{"compound": "nitrogen-doped ZrO2, monoclinic P21/c polymorph, 6.25% anion-site substitution, 3.12% of O sites vacant as compensation", "system": "unstrained Zr32O58N4 supercell", "method": "r²SCAN+rVV10", "average Z*_Born(Zr) [e]": 5.23, "average Z*_Born(O) [e]": -2.66, "average Z*_Born(N) [e]": -3.24}
{"compound": "substoichiometric polar Pca2_1 ZrO2 with uncompensated oxygen vacancies occupying 3.12% of the O sublattice", "system": "film orientation: (001), biaxial strain: +2%, cell: Zr32O62", "method": "r²SCAN+rVV10", "average Z*_Born(Zr) [e]": 5.28, "average Z*_Born(O) [e]": -2.73}
{"compound": "tetragonal (P42/nmc) ZrO2", "system": "clamped to the polar phase's (111) plane at -2% biaxial strain, in its own lowest orientation", "method": "r²SCAN+rVV10", "average Z*_Born(Zr) [e]": 5.44, "average Z*_Born(O) [e]": -2.72}
{"compound": "tetragonal HfO2 (P42/nmc) with Zr on 75% of cation sites in a layer-by-layer filling of adjacent cation planes normal to the polar phase's c axis", "system": "unstrained Zr24Hf8O64 supercell", "method": "r²SCAN+rVV10", "average Z*_Born(Zr) [e]": 5.42, "average Z*_Born(Hf) [e]": 5.36, "average Z*_Born(O) [e]": -2.70}